DFT results

- step acac → CH<sub>3</sub>C(O)CHC(CH<sub>2</sub>)O + H with all species adsorbed on ruthenium (10-15), acac: acetylacetonate: optB88-vdW//rev-vdW-DF2 (remark: not checked against measurements) reaction energy for separately adsorbed reactants and products -0.26 eV
- *CH<sub>3</sub>N(CH<sub>2</sub>)CH<sub>2</sub> → *CH<sub>3</sub>N(CH)CH<sub>2</sub> + *H over Mo(110): r2SCAN+rVV10//rev-vdW-DF2 (remark: not checked against measurements) reaction energy for separately adsorbed reactants and products -0.43 eV
- SiOCH model surface of methylated a-SiO<sub>2</sub> (2.8 Si-CH<sub>3</sub>/nm², 1.4 OH/nm²), reaction O-H* + MoF6 → O-MoF5* + HF, 1.45 nm² cell: optB88-vdW//r2SCAN+rVV10 (remark: not checked against measurements; one patch of a glass that a learned potential made; the slab may have a lower form) reaction energy to the adsorbed products, relative to the separated reactants -0.60 eV, overall energy change of reaction from isolated reactants to isolated products -0.29 eV, product desorption energy 0.31 eV
- *POF<sub>3</sub> → *PF<sub>2</sub>O + *F over Rh(111): RPBE//rev-vdW-DF2 (remark: not checked against measurements) reaction energy for separately adsorbed reactants and products -0.61 eV
- SiH<sub>2</sub>N(CH<sub>3</sub>)<sub>2</sub>* → N(CH<sub>3</sub>)<sub>2</sub>* + SiH<sub>2</sub>* on W(110): rev-vdW-DF2 (remark: not checked against measurements) reaction energy for separately adsorbed reactants and products -0.30 eV
- amorphous HfO<sub>2</sub> surface with an OH density of 6.7 nm⁻², reaction O-[C6H11]* + MoCl5 → O-MoCl4* + [C6H11]Cl at a full inhibitor layer of 3-hexyne (bound by hexyne + H* → C6H11*; 2.5 per nm²), 1.19 nm² cell: rev-vdW-DF2//r2SCAN+rVV10 (remark: not checked against measurements; one patch of a glass that a learned potential made) reaction energy to the adsorbed products, relative to the separated reactants -1.06 eV
- Si(111), with one H on each top Si atom, etch step (*Si)SiH2Cl → *SiH + SiHCl(g) (SiHCl leaving), 1.15 nm² cell: r2SCAN+rVV10 (remark: this method missed its lab check on desorption) ΔE<sub>rxn</sub> including desorption of the products 2.54 eV
- amorphous Al<sub>2</sub>O<sub>3</sub> surface with an OH density of 7.2 nm⁻², reaction [C4H12NSi]* + Mo(C6H6)2 → [C4H12NSi]Mo(C6H6)* + C6H6 at a full inhibitor layer of bis(dimethylamino)dimethylsilane (bound by SiMe2(NMe2)2 + H* → SiC4H12N* + C2H7N; 1.8 per nm²), 1.11 nm² cell: optB88-vdW//r2SCAN+rVV10 (remark: not checked against measurements; a structure isn't fully relaxed; one patch of a glass that a learned potential made; the slab has a lower form) overall energy change of reaction from isolated reactants to isolated products 1.57 eV